Computed values

crystal  space group  functional  remark  formation energy per atom [eV/atom]
Pt2CoAl2  I4/mmm  PET-OMat-S (machine-learned potential)  -  -0.6
OsInO4  P21/c  r2SCAN  doubtful: two programs disagree under PBEsol  -1.4
CaTiN2  I-42d  PBEsol  -  -1.5
LuNi2TaO6  R3  PBEsol  -  -2.2
SrIrPd  Imma  LDA  doubtful: it includes the strain energy of another functional's geometry  -0.4
FePd6Cu  P4/mmm  PET-OMat-S (machine-learned potential)  -  -0.1
ordered Ga0.5Al0.5Se  I4/mcm  PET-MAD-S 1.6 (machine-learned potential)  -  -0.7
Ag5Cu3  I4mm  r2SCAN+SOC  doubtful: it includes the strain energy of another functional's geometry  0.1
Pt4B  R-3m  PET-OMAD-S (machine-learned potential)  -  -0.1
Co4Cu  R-3m  BEEF-vdW  doubtful: it includes the strain energy of another functional's geometry  0.1
LaCo12B6  R-3m  r2SCAN  doubtful  -0.3
Ti4PdCu  P4/mmm  r2SCAN  -  -0.3
Ag5Al  Cmmm  HSE06  -  0.0
As2InSe4Cl  C2/m  PET-OMat-S (machine-learned potential)  -  -0.3
MgYRh2Sn2  P-3m1  MS0  -  -0.8
AgSi2AsP2  Cc  r2SCAN  -  -0.1